{"compound": "Y2Si2O7", "space_group": "P2_1/m, No. 11", "method": "r²SCAN", "maximum over directions of the r2SCAN lattice thermal conductivity (LTC) at 300 K [W m-1 K-1]": 8.05}
{"compound": "corundum (Al2O3)", "method": "r²SCAN", "maximum over directions of the r2SCAN lattice thermal conductivity (LTC) at 300 K [W m-1 K-1]": 38.19}
{"compound": "Ruddlesden-Popper Ba2ZrO4", "space_group": "I4/mmm", "method": "r²SCAN", "maximum over directions of the r2SCAN lattice thermal conductivity (LTC) at 300 K [W m-1 K-1]": 3.92}
{"compound": "double perovskite Sr2CaUO6", "method": "r²SCAN", "maximum over directions of the r2SCAN lattice thermal conductivity (LTC) at 300 K [W m-1 K-1]": 3.23}